DFT results

| Formula | System | Theory | Remark | In 3d core-level binding energy shift relative to the In average in the defect-free film [eV] |
|---|---|---|---|---|
| glassy InGaZnO4 | In atom (neighbours O at 2.09, 2.14, 2.17, 2.32 and 2.41 Å; H at 1.90 Å; nearest metal Zn at 3.05 Å; 1.9 Å from the defect) at interstitial H (charge -1; as H on metal; nearest metals In at 1.9 Å, Zn at 2.1 Å, Ga at 2.1 Å, Zn at 2.3 Å and In at 3.1 Å) | LAK ΔSCF on r2SCAN geometries | not checked against measurements; a learned potential made the glass; usually not the lowest form at this charge; without the cell's charged background, about 0.2 eV higher per unit of positive charge | -0.04 |